DFT results

Q: What does r2SCAN give for Hf2Sc2N3 in R-3m, no. 166?
A: The bulk modulus is 198 GPa.

Q: What does r2SCAN+rVV10 give for Bi2Ti3O9 in Ima2?
A: The magnetic moment is 0.00 μB per atom.